Calculated properties

c-silicon, Nb interstitial (Nb_i), charge +2, spin 3/2, about Td symmetry, nucleus: Si with 4 Si at 2.34 to 2.36 Å, 4.83 Å from the atom with the most spin, mean of 4 alike by r²SCAN on HSE06 geometries (remark: sensitive to the k-mesh) -> N↑ − N↓ in the atom's Voronoi cell 0.030 electrons
Ge (germanium) (Fd-3m), sessile Lomer edge dislocation, Burgers vector 1/2⟨110⟩, line along ⟨110⟩, glide plane (001), core structure: 5/7 ring, dipole array with cores 20 Å apart by r2SCAN meta-GGA (remark: the same calculation in HSE06 missed its lab check; the cell has little or no gap, so it may not be converged; the crystal between the cell's cores is strongly sheared; bands overlap or are partly filled) -> highest occupied level relative to the bulk VBM (bulk band gap 0.34 eV) 0.09 eV, lowest unoccupied level relative to the bulk VBM (bulk band gap 0.34 eV) 0.07 eV
pristine Pt(111), HfCl4 adsorbed on a full inhibitor layer of trimethoxy(propyl)silane (bound by Si(nPr)(OMe)3 → SiC6H15O3* + ½ H2; 1.8 per nm²), lateral cell area: 1.67 nm² by r²SCAN+rVV10 (remark: not checked against measurements) -> E_ads of the molecule (negative = bound) -1.38 eV
a-GaZnO (Ga:Zn = 5:1), O atom (bonded to 3 Ga at 1.85 to 1.90 Å), defect-free, melt-quenched sample 2 by r2SCAN meta-GGA (remark: such values missed their lab check; a learned potential made the glass) -> ¹⁷O NMR quadrupolar coupling parameter C_Q 3.93 MHz, EFG asymmetry parameter η 0.56
Sn(iPr)(NMe2)3 adsorbed on α-cristobalite SiO2(101) with 4.9 single silanols per nm², coverage 0.61 × 10¹⁴ cm⁻², molecular state by rev-vdW-DF2//r²SCAN+rVV10 (remark: the same calculation in r2SCAN+rVV10 missed its lab check; at best metastable, as a reacted form is lower in r2SCAN+rVV10) -> adsorption energy (negative if bound) -1.05 eV
an intermediate of the gas-phase ligand exchange Ru(C2H5)Cp(CO)2 + Al(CH3)3 → Ru(CH3)Cp(CO)2 + Al(C2H5)(CH3)2, singlet, with both the old and the new bonds by ωB97X-D3(BJ) -> Al–C separation for the bond created by the reaction 2.30 Å, Mayer bond order of the new Al–C bond made by the reaction 0.32
the Σ19 (532)[-111] symmetric tilt grain boundary in rock-salt MgO by HSE06 hybrid DFT (remark: not checked against measurements) -> interfacial work of separation 1.74 J m-2
gas-phase reaction HfI4 + Si(OCH3)(OSiH3)3 → Hf(OSi(OSiH3)3)I3 + CH3I, second reactant: a molecular model of a methoxy group; surface modeled: silica by transition-state theory with Eckart tunneling on ωB97M-V//ωB97X-D3(BJ) (remark: not checked against measurements; another of the model's groups binds in the highest saddle, which may lie too low) -> log10(k∞/k_coll) at 100 °C -23.7, log10(k∞/k_coll) at 200 °C -20.3, log10(k∞/k_coll) at 300 °C -18.0, log10(k∞/k_coll) at 400 °C -16.3
Ir (iridium) (Fm-3m), freestanding 0.22-nm-thick (111)-oriented thin film, 1-atomic-layer slab, [10-1] transport direction, 300 K by r2SCAN meta-GGA (remark: not checked against measurements; the relaxation wasn't fully converged; magnetic here, unlike the bulk, perhaps spuriously) -> conductance per unit width in the ballistic limit 8.84 G₀/nm, ballistic conductance per unit area 3.08 ×10¹⁵ S/m², conductance per unit cross section relative to bulk in the ballistic limit 1.53, conductivity ratio σ/σ_bulk assuming equal, constant relaxation times 1.62, majority-spin fraction of the ballistic conductance 30 %
a free-standing (-111) film of 6 cation layers cut from monoclinic (P21/c) Hf0.5Zr0.5O2, Hf and Zr in alternate planes, bare, doped with 1 Ti for Hf per 44 Å² cell, dopants in the second cation layer by r²SCAN+rVV10 (remark: not checked against measurements) -> ⟨ECoN⟩ of Ti 5.5, average Ti bond length 1.998 Å, average Bader charge of Ti 2.33 e, mean bond-vector change far from the dopant atoms 0.01 Å
CH3C(O)CHC(CH2)O/PtSi(011), Si-terminated, axes b < a < c by rev-vdW-DF2 -> net Bader charge of the adsorbate -1.69 e, ΔΦ upon adsorption (1 adsorbate per 1.58 nm²) -0.54 eV, highest-frequency harmonic mode of the adsorbate 3086 1/cm
unimolecular decomposition of BCl2(OH)(g) to BCl(OH)(g) and Cl(g) by r²SCAN-D4//ωB97X-D3(BJ) (remark: not checked against measurements) -> 0 K bond dissociation energy 5.01 eV